Simulation summary

With rev-vdW-DF2, we obtain for ordered MoS0.75Te0.25Se (Pm, #6) a mean distance from Te to its 3 nearest neighbours of 2.708 Å and a mean distance from Se to its 3 nearest neighbours of 2.541 Å.

With HSE06@PBE, we obtain for the (11-20) surface of ordered Ba0.5Ca0.5F2 (R-3m, #166) (d_slab = 4.2 Å) a calculated band gap of 7.71 eV.